{"compound": "Cu2MgSiTeSe3", "space_group": "Cm, #8", "method": "DFT (r2SCAN)", "static dielectric constant": 9.8}
{"compound": "Ca3Sc2Ge3O12", "space_group": "Ia-3d", "method": "DFT (r2SCAN)", "static dielectric constant": 11.4}